Formula & Symmetry & System & Theory & Remark & Result \\
\hline
triclinic Pt2Ru3La8 & P-1 & neutral platinum on the lanthanum site (PtLa) (next to 2 Pt and 2 Ru), 26-atom host supercell, chemical potentials taken from the elemental phases & r²SCAN+SOC & doubtful: it includes the strain energy of another functional's geometry & defect formation energy 0.71 eV \\
tetragonal Bi2NiO6(001) surface & P42/mnm & t_film = 4.9 Å & PBEsol+SOC & - & calculated band gap 0.00 eV \\
tetragonal Ga2InAs2Sb & I-4m2 & - & DFT-LDA & - & calculated band gap 0.00 eV \\
orthorhombic Zr2ScP(010) surface & Cmcm & t_film = 10.4 Å & r2SCAN meta-GGA & - & calculated band gap 0.00 eV \\
rhombohedral silver indium selenide & R-3m & tungsten dopant on an indium site (WIn), 1 out of 7 & r²SCAN+rVV10+SOC & doubtful: it includes the strain energy of another functional's geometry & substitutional energy 2.42 eV \\
monoclinic Mo2Ta2S7Se & Cm & - & rev-vdW-DF2 & - & electronic density of states near the Fermi level (within about 0.4 eV) 0.492 states/eV per atom \\
orthorhombic Cu4AgTi3 & Pmm2 & nickel dopant on a silver site (NiAg), 1 out of 4 & HSE06 hybrid DFT & doubtful: it includes the strain energy of another functional's geometry & substitutional energy -0.48 eV \\
tetragonal MoTi2N3 & P4/mmm & - & PBEsol+DMFT & - & largest persistent d-electron local moment in the paramagnet 0.091 Bohr magnetons; max. instantaneous d moment 1.718 Bohr magnetons; quasiparticle mass renormalization 1.127 \\
Y4ZnGa3 & Imm2 & (100) surface, 9.9 Å film & BEEF-vdW & doubtful: it includes the strain energy of another functional's geometry & surface energy σ 1.21 J m⁻² \\
hexagonal Al3CuNiPdZr3 & P-6 & neutral palladium on the aluminum site (PdAl), 27 atoms/cell & HISS & - & electronic density of states near the Fermi level (within about 0.4 eV) 0.504 states/eV per atom \\
trigonal Ta2LiNaS4 & P-3m1 & - & DD-RSH-CAM & - & calculated maximum gap around the Fermi energy 1.267 eV; calculated energy gap between occupied and unoccupied states 1.267 eV \\
GaAl4N2P3 & I-4m2 & (100) surface, 3.6 Å film & HISS & doubtful: it includes the strain energy of another functional's geometry & surface energy σ 0.76 J m⁻² \\
trigonal MoCrCN(11-20) surface & P-3m1 & t_film = 4.1 Å & r2SCAN meta-GGA & - & workfunction 4.24 eV \\
tetragonal Mo3Ta & P4/mmm & vanadium dopant on a molybdenum site (site 1 of 4), 1 out of 24 & r2SCAN meta-GGA & - & substitutional energy 0.31 eV \\
trigonal PbGaIO6(11-20) surface & P312 & t_film = 10.3 Å & HSEsol & - & ionization potential 8.13 eV \\
tetragonal AlPd7Ge2 & I4/mmm & - & PET-MAD-S 1.6 (machine-learned potential) & - & softest optical mode frequency at q = 0 (negative if unstable) 76.56 cm-1 \\